DFT results

- YPt8Ag3 in R3m: DFT-r2SCAN field gradient Vzz (Y) -0.09 ×10²¹ V/m², field gradient's asymmetry (Y) 0.00
- SrGa$_{2}$Bi in P2$_{1}$/m, monoclinic: r²SCAN+rVV10 field gradient Vzz (Sr) 2.97 ×10²¹ V/m², field gradient's asymmetry (Sr) 0.07, quadrupole coupling size (Sr) 21.9 MHz, highest NQR line (Sr) 3.64 MHz, field gradient Vzz (Bi) -77.4 ×10²¹ V/m², field gradient's asymmetry (Bi) 0.72
- NbRh$_{5}$In$_{4}$ in P4/mmm, tetragonal: DFT-r2SCAN field gradient Vzz (Nb) 2.78 ×10²¹ V/m², field gradient's asymmetry (Nb) 0.00, quadrupole coupling size (Nb) 21.5 MHz, highest NQR line (Nb) 3.58 MHz
- Nb3O7F in Cm: DFT-r2SCAN field gradient Vzz (F) 13.5 ×10²¹ V/m², field gradient's asymmetry (F) 0.19
- Zr4Pt2O in Fd-3m: DFT-r2SCAN field gradient Vzz (O) 0.30 ×10²¹ V/m², field gradient's asymmetry (O) 0.00, quadrupole coupling size (O) 0.188 MHz, highest NQR line (O) 0.056 MHz
- YWGe$_{3}$ in P6$_{3}$/mmc, hexagonal: DFT-r2SCAN field gradient Vzz (Y) -2.18 ×10²¹ V/m², field gradient's asymmetry (Y) 0.00, field gradient Vzz (W) -17.6 ×10²¹ V/m², field gradient's asymmetry (W) 0.00, field gradient Vzz (Ge) 5.30 ×10²¹ V/m², field gradient's asymmetry (Ge) 0.02
- Pt$_{3}$Zn in I4/mmm, tetragonal: DFT-r2SCAN field gradient Vzz (Zn) -0.16 ×10²¹ V/m², field gradient's asymmetry (Zn) 0.00, quadrupole coupling size (Zn) 0.469 MHz, highest NQR line (Zn) 0.141 MHz
- Ga$_{4}$V$_{2}$O$_{9}$ in P$\bar{3}$c1, trigonal: r²SCAN+U field gradient Vzz (V) 9.05 ×10²¹ V/m², field gradient's asymmetry (V) 0.01, quadrupole coupling size (V) 11.4 MHz, highest NQR line (V) 2.44 MHz
- C20H15AuN2Sn in C2/c: r²SCAN+rVV10 field gradient Vzz (N) -5.58 ×10²¹ V/m², field gradient's asymmetry (N) 0.04, quadrupole coupling size (N) 2.76 MHz, highest NQR line (N) 2.10 MHz, field gradient Vzz (Sn) 52.0 ×10²¹ V/m², field gradient's asymmetry (Sn) 0.00
- Sc$_{3}$N$_{2}$ in P$\bar{3}$m1, trigonal: DFT-r2SCAN field gradient Vzz (N) 0.62 ×10²¹ V/m², field gradient's asymmetry (N) 0.00, quadrupole coupling size (N) 0.308 MHz, highest NQR line (N) 0.231 MHz
- Pd$_{4}$AuAl in Cmmm, orthorhombic: DFT-r2SCAN field gradient Vzz (Al) -0.89 ×10²¹ V/m², field gradient's asymmetry (Al) 0.08, quadrupole coupling size (Al) 3.16 MHz, highest NQR line (Al) 0.948 MHz
- AlPu3S6 in Cmc21: DFT-r2SCAN field gradient Vzz (Al) -0.67 ×10²¹ V/m², field gradient's asymmetry (Al) 0.19, quadrupole coupling size (Al) 2.37 MHz, highest NQR line (Al) 0.705 MHz
- LaMnSi$_{2}$ in Cmcm, orthorhombic: DFT-r2SCAN field gradient Vzz (La) -0.75 ×10²¹ V/m², field gradient's asymmetry (La) 0.42, quadrupole coupling size (La) 3.74 MHz, highest NQR line (La) 0.787 MHz, field gradient Vzz (Mn) -1.06 ×10²¹ V/m², field gradient's asymmetry (Mn) 0.10
- MoTeS in R3m, rhombohedral: r²SCAN+rVV10 field gradient Vzz (Mo) -5.87 ×10²¹ V/m², field gradient's asymmetry (Mo) 0.00, quadrupole coupling size (Mo) 3.12 MHz, highest NQR line (Mo) 0.936 MHz, field gradient Vzz (Te) -22.9 ×10²¹ V/m², field gradient's asymmetry (Te) 0.00
- Rb$_{2}$CaVCl$_{6}$ in Fm$\bar{3}$m, cubic: r²SCAN+U+rVV10 field gradient Vzz (Rb) 0.00 ×10²¹ V/m², field gradient Vzz (Ca) 0.00 ×10²¹ V/m², field gradient Vzz (V) 0.006 ×10²¹ V/m², field gradient's asymmetry (V) 0.00, quadrupole coupling size (V) 0.0078 MHz, highest NQR line (V) 0.0017 MHz
- Ti$_{3}$Ru$_{4}$Al in I4/mmm, tetragonal: DFT-r2SCAN field gradient Vzz (Ru) 2.71 ×10²¹ V/m², field gradient's asymmetry (Ru) 0.20, quadrupole coupling size (Ru) 30.1 MHz, highest NQR line (Ru) 8.95 MHz, field gradient Vzz (Al) -0.17 ×10²¹ V/m², field gradient's asymmetry (Al) 0.00
- Ti6RhPd5 in Immm: DFT-r2SCAN field gradient Vzz (Rh) -0.36 ×10²¹ V/m², field gradient's asymmetry (Rh) 0.93
- AgZn$_{3}$Al in Cm, monoclinic: DFT-r2SCAN field gradient Vzz (Ag) -1.72 ×10²¹ V/m², field gradient's asymmetry (Ag) 0.97, field gradient Vzz (Al) -1.25 ×10²¹ V/m², field gradient's asymmetry (Al) 0.55, quadrupole coupling size (Al) 4.42 MHz, highest NQR line (Al) 1.26 MHz
- Fr$_{2}$KPuBr$_{6}$ in Fm$\bar{3}$m, cubic: r²SCAN+U field gradient Vzz (Fr) 0.035 ×10²¹ V/m², field gradient's asymmetry (Fr) 0.00, field gradient Vzz (K) -0.116 ×10²¹ V/m², field gradient's asymmetry (K) 0.00, quadrupole coupling size (K) 0.169 MHz, highest NQR line (K) 0.085 MHz
- Co$_{2}$Ni$_{3}$Cu in P4/mmm, tetragonal: DFT-r2SCAN field gradient Vzz (Co) -1.45 ×10²¹ V/m², field gradient's asymmetry (Co) 0.00, quadrupole coupling size (Co) 14.7 MHz, highest NQR line (Co) 3.15 MHz, field gradient Vzz (Cu) 0.73 ×10²¹ V/m², field gradient's asymmetry (Cu) 0.00
- RbTlHg$_{2}$Cl$_{8}$ in P$\bar{1}$, triclinic: r²SCAN+rVV10 field gradient Vzz (Rb) -5.67 ×10²¹ V/m², field gradient's asymmetry (Rb) 0.35, quadrupole coupling size (Rb) 18.3 MHz, highest NQR line (Rb) 9.34 MHz, field gradient Vzz (Tl) 33.9 ×10²¹ V/m², field gradient's asymmetry (Tl) 0.97
- Ni$_{5}$Rh$_{6}$Ga in Immm, orthorhombic: DFT-r2SCAN field gradient Vzz (Ga) -2.89 ×10²¹ V/m², field gradient's asymmetry (Ga) 0.10, quadrupole coupling size (Ga) 12.0 MHz, highest NQR line (Ga) 5.99 MHz
- BaAl$_{4}$ in I4/mmm, tetragonal: DFT-r2SCAN field gradient Vzz (Ba) 3.08 ×10²¹ V/m², field gradient's asymmetry (Ba) 0.00, quadrupole coupling size (Ba) 17.5 MHz, highest NQR line (Ba) 8.77 MHz
- YRh$_{3}$In$_{2}$ in P$\bar{3}$m1, trigonal: DFT-r2SCAN field gradient Vzz (Y) -0.37 ×10²¹ V/m², field gradient's asymmetry (Y) 0.00